{"formula": "ordered Sn0.25Ge0.375Si0.375", "sg": "P3m1, No. 156", "xc": "LDA+SOC", "remark": "doubtful: it includes the strain energy of another functional's geometry", "E_f [eV per atom]": 0.10}
{"formula": "As2 Se3", "sg": "C2/m, No. 12", "case": "-1% (100) biaxial strain", "xc": "PET-OMat-S+D3(BJ) (machine-learned potential)", "wavenumber of the lowest-lying optical phonon at the Brillouin zone centre (negative if imaginary) [cm⁻¹]": 56.77}